First-principles data

Si (space group Fd-3m), Pt migration by the interstitial mechanism, diamond-cubic, charge 0 by HSE06 → barrier to long-range migration in three dimensions 0.28 eV
θ-aluminum oxide, V_O–Ga_Al complex by PBE0 (remark: Ga_Al–v_O(+2) has rearranged away from the named sites) → binding energy of the complex for Ga_Al× + V_O•• → (Ga_Al-V_O)•• (isolated defects minus complex) 0.03 eV
BaPd(PO4)2 (space group C2/m, no. 12), V_Ba, in equilibrium with the phases into which the crystal would decompose by r²SCAN with HSE06 band edges → defect formation energy ΔH_D,q (q = +1, E_F = E_V) 3.81 eV, defect formation energy ΔH_D,q (q = -2, E_F = E_V) 4.82 eV
huntite-type neodymium gallium borate, V_O, site 18f at 0.03 0.22 0.19 by r²SCAN with HSE06 band edges → FWHM at 300 K of the luminescence from hole capture by a centre of charge -2 0.90 eV
(1 0 0) Zr2Pd2Au surface (space group Cmcm, no. 63), outermost layer Pd, subsurface Zr by r2SCAN → Pd surface-atom displacement along the outward normal, referenced to the slab center 0.05 Å
beta-gallium(III) oxide (space group C2/m, no. 12), F_O–C_O complex by PBE0 (remark: C_O–F_O(+6) may not be converged; C_O–F_O(+5) may not be converged) → (5+/6+) defect level above the top of the valence band 0.85 eV
(1 1 -1) Rb2C6O4Br2·2H2O surface (space group P21/c, no. 14), outermost layer Br (out of BrH), subsurface half a plane of Rb2O2, H (out of BrH) and OH by r²SCAN+rVV10 → Br surface-atom displacement along the outward normal, referenced to the slab center -0.01 Å
(10-10) NaNd3GeS7 surface (space group P63, no. 173), outermost layer half a plane of Na, subsurface S by r2SCAN → surface energy γ 0.66 J m-2
(11-20) YPt2Sn surface (space group P63/mmc, no. 194), outermost layer YPt2Sn, subsurface YPt2Sn by r2SCAN → work function Φ 4.10 eV
(0 1 0) Ag2TeSeS2 surface (space group Cc, no. 9), outermost layer S, subsurface Ag by r²SCAN+rVV10 → mean in-plane tensile surface stress 0.0 N/m
LaSbO4 (lanthanum orthoantimonate) (space group P21/c, no. 14), O_i, in the growth that favours it most by r²SCAN with HSE06 band edges → defect formation energy ΔH_D,q (q = +2, E_F = E_V) 0.06 eV, defect formation energy ΔH_D,q (q = +1, E_F = E_V) 0.79 eV, defect formation energy ΔH_D,q (q = 0, E_F = E_V) 1.98 eV, defect formation energy ΔH_D,q (q = -1, E_F = E_V) 5.03 eV, defect formation energy ΔH_D,q (q = -2, E_F = E_V) 7.55 eV
(1 1 0) HfGe2O6 surface (space group C2/c, no. 15), outermost layer O, subsurface O and Hf, from the bulk band edges by r2SCAN → electron affinity (EA) 2.88 eV
HfZrO4 (space group Pc), La on Hf's site next to Sr on Hf's site, an ordered alloy by HSE06 → binding energy of the complex for Fermi level in the middle of the gap (isolated defects minus complex) -0.43 eV, binding energy of the complex for Fermi level at the conduction band minimum (isolated defects minus complex) -0.43 eV, binding energy of the complex for neutral defects (isolated defects minus complex) 0.21 eV
La2O2Se (lanthanum oxyselenide) (space group P-3m1, no. 164), F_Se, in the growth that favours it most by r²SCAN with HSE06 band edges (remark: further charges may be stable) → formation energy with the Fermi level at midgap -0.58 eV
(01-12) Bi8Te3 surface (space group R-3m, no. 166), outermost layer Bi, subsurface Te and Bi and, on the other side, outermost layer Te, subsurface Bi by r²SCAN+rVV10 → surface energy averaged over both terminations 0.52 J m-2, mean tensile surface stress τ (in-plane average) 0.7 N/m
(1 0 0) Ca2Fe2Ge2C surface (space group C2/m, no. 12), outermost layer half a plane of C, subsurface Ca by r2SCAN → work function Φ 2.87 eV
CdZn4Se4S (space group Imm2, no. 44), Sm_Cd by HSE06 (remark: 4f levels left out) → (0/+) defect level above the top of the valence band 2.28 eV, donor ionization energy (0/+) 0.02 eV
stoiberite (Cu5V2O10), (0 0 1)-oriented surface, outermost layer Cu, subsurface 2 O, CuO and CuVO by r2SCAN → mean in-plane tensile surface stress 0.2 N/m
(0 0 1) Ti3Ni4Sb4 surface (space group I-42m, no. 121), outermost layer TiSb2, subsurface 2 Ni by r2SCAN → work function Φ 4.46 eV
AgMgGaF6 (space group P-31c, no. 163) by r²SCAN with HSE06 band edges (remark: only lower bounds) → n-type doping limit below the CBM 1.99 eV
Ag2Al2Te3Se (space group C2, no. 5), Sr_Ag, in the growth that favours it most by r²SCAN+rVV10 with HSE06 band edges → formation energy with the Fermi level at midgap 2.04 eV
(1 1 0) Mo5Al22 surface (space group Fdd2, no. 43), outermost layer Mo (out of MoAl), subsurface 2 Al (out of 5 Al), 2 Al (out of MoAl3), Mo (out of MoAl3), 2 Al (out of 3 Al), half a plane of Al, half a plane of Mo, 2 Al, 2 Al (out of 3 Al) and MoAl3 and, on the other side, outermost layer Al (out of 3 Al), subsurface half a plane of Mo, half a plane of Al, Al (out of 3 Al), 3 Al (out of MoAl3), MoAl (out of MoAl3), Al, 3 Al (out of 5 Al), Al (out of MoAl) and MoAl by r2SCAN → surface energy averaged over both terminations 1.84 J m-2, mean tensile surface stress τ (in-plane average) 3.1 N/m
moissanite-6H (silicon carbide), C_Si, site 2b at 1/3 2/3 0.83, in the growth that favours it most by r²SCAN with HSE06 band edges → formation energy with the Fermi level at midgap 3.24 eV
LuBiO3 (space group Pnma, no. 62), V_O, site 8d at 0.18 0.56 0.67 by r²SCAN with HSE06 band edges (remark: further charges may be stable) → FWHM at 300 K of the luminescence from hole capture by a centre of charge 0 0.50 eV